Computed values

With r2SCAN+rVV10 and r2SCAN, we obtain for Ba3In2As4 in C2/c an electron Fröhlich parameter αe of 0.686, an Eb (electron polaron) of 13 meV, an electron polaron mass of 0.23 m_0, a hole Fröhlich coupling constant of 0.925, an Eb (hole polaron) of 18 meV and a polaron-renormalized hole effective mass of 0.44 m_0.